crystal & symmetry & system & observed & functional & result \\
\hline
Ca3GaO12ScSi3 & Ia-3 & - & - & r²SCAN+U & density 3.82 g/cm³; energy above competing phases 5 meV/atom \\
KLiTe & P4/nmm & - & - & r2SCAN & density 3.19 g/cm³; energy above competing phases -57 meV/atom; cohesive energy 2.83 eV/atom \\
Ba2V5O9 & P4/mmm & - & - & r2SCAN & density 6.12 g/cm³; energy above competing phases 40 meV/atom; cohesive energy 6.03 eV/atom; states at Fermi level 0.32 per eV per atom \\
AgInS4Zn2 & I-4 & - & - & r2SCAN & density 4.58 g/cm³; energy above competing phases 13 meV/atom; cohesive energy 3.26 eV/atom \\
ZrP & Fm-3m & - & density 5.43 g/cm³ (α, X-ray) & r²SCAN+rVV10 & density 5.52 g/cm³; cohesive energy 6.29 eV/atom; states at Fermi level 0.448 per eV per atom \\
CoGaNa2O4 & R-3m & - & - & r²SCAN+U & density 5.09 g/cm³; energy above competing phases 14 meV/atom \\
AuIn5Se8 & Cmm2 & no spin & - & r²SCAN+rVV10 & density 5.95 g/cm³; cohesive energy 3.35 eV/atom \\
AlK2NaP2 & Ibam & - & AlK2NaP2 (phase not stated): density 2.1 g/cm³ (orthorhombic, X-ray density) & r²SCAN+rVV10 & density 2.13 g/cm³; energy above competing phases -67 meV/atom; cohesive energy 3.02 eV/atom \\
AgCd2GaSe2S2 & Fmm2 & - & - & r²SCAN+rVV10 & density 5.25 g/cm³; energy above competing phases 18 meV/atom; cohesive energy 3.21 eV/atom \\
MgZr3Zn4 & I4/mmm & - & - & r2SCAN & density 6.50 g/cm³; energy above competing phases 10 meV/atom; cohesive energy 3.37 eV/atom; states at Fermi level 0.34 per eV per atom \\
Fe3IrSi4 & R3 & - & - & r2SCAN & density 8.38 g/cm³; energy above competing phases 35 meV/atom; cohesive energy 5.34 eV/atom; states at Fermi level 0.46 per eV per atom \\
CrGaNiO4 & P4_122 & - & - & r2SCAN & density 5.77 g/cm³; energy above competing phases -26 meV/atom; cohesive energy 5.19 eV/atom \\
Hf2In5 & P4/mbm & - & - & r²SCAN+rVV10 & density 9.65 g/cm³; energy above competing phases -42 meV/atom; cohesive energy 4.06 eV/atom; states at Fermi level 0.46 per eV per atom \\
MgCu7Al5 & Imm2 & - & - & r2SCAN & density 5.67 g/cm³; energy above competing phases 41 meV/atom; cohesive energy 3.81 eV/atom; states at Fermi level 0.21 per eV per atom \\
Hf4Ni4Si7 & I4/mmm & - & - & r2SCAN & density 9.14 g/cm³; energy above competing phases 11 meV/atom; cohesive energy 5.86 eV/atom; states at Fermi level 0.40 per eV per atom \\
SrP & P-62m & - & - & r2SCAN & density 3.46 g/cm³; energy above competing phases -26 meV/atom; cohesive energy 3.84 eV/atom \\
AgBr6U & C2 & - & - & r²SCAN+rVV10 & density 5.45 g/cm³; energy above competing phases -26 meV/atom; cohesive energy 3.44 eV/atom \\
Bi2Sn2Te5 & P-3m1 & - & - & r²SCAN+rVV10 & density 7.04 g/cm³; energy above competing phases 27 meV/atom; cohesive energy 2.98 eV/atom; states at Fermi level 0.04 per eV per atom \\
ScPd & Pm-3m & - & - & r2SCAN & density 7.03 g/cm³; energy above competing phases -67 meV/atom; cohesive energy 4.97 eV/atom; states at Fermi level 0.60 per eV per atom \\
Cd2ZnSe3 & Cmc21 & - & - & r2SCAN & density 5.47 g/cm³; energy above competing phases 11 meV/atom; cohesive energy 2.65 eV/atom \\
CaGa4 & I4/mmm & - & - & r2SCAN & density 5.34 g/cm³; energy above competing phases -26 meV/atom; cohesive energy 3.11 eV/atom; states at Fermi level 0.15 per eV per atom \\
La4O9Zn3 & P2_1/c & - & - & PBEsol & density 6.00 g/cm³; energy above competing phases 58 meV/atom \\
BaIn & Pm-3m & - & - & r2SCAN & density 5.31 g/cm³; energy above competing phases 49 meV/atom; cohesive energy 2.75 eV/atom; states at Fermi level 0.08 per eV per atom \\
La2Mo2O7 & Pnnm & - & - & r²SCAN+U & density 6.56 g/cm³; energy above competing phases 67 meV/atom \\
Ge2Hf2Nb & P4/mbm & - & - & r2SCAN & density 10.98 g/cm³; energy above competing phases -4 meV/atom; cohesive energy 6.13 eV/atom; states at Fermi level 0.36 per eV per atom \\
AlNY3 & Pm-3m & - & - & r²SCAN+rVV10 & density 4.75 g/cm³; energy above competing phases -73 meV/atom; cohesive energy 5.41 eV/atom; states at Fermi level 0.40 per eV per atom \\
La2STe2 & Pnma & - & - & r²SCAN+rVV10 & density 5.91 g/cm³; energy above competing phases 100 meV/atom; cohesive energy 5.32 eV/atom \\
CdMgS4Zn2 & I-42m & - & - & r²SCAN+rVV10 & density 3.84 g/cm³; energy above competing phases 31 meV/atom; cohesive energy 3.42 eV/atom \\
CsCuNd2Se4 & Cmcm & - & - & r2SCAN & density 5.69 g/cm³; energy above competing phases -19 meV/atom \\
B3H8Na & Pmmn & - & - & r²SCAN+rVV10 & density 1.04 g/cm³; energy above competing phases 62 meV/atom; cohesive energy 3.43 eV/atom \\
Sc3Te2S2 & R-3m & - & - & r²SCAN+rVV10 & density 4.64 g/cm³; energy above competing phases 118 meV/atom; cohesive energy 5.15 eV/atom; states at Fermi level 0.26 per eV per atom \\
RuS16W7 & Cm & nonmagnetic calculation & - & HSE06+D3 & density 7.82 g/cm³ \\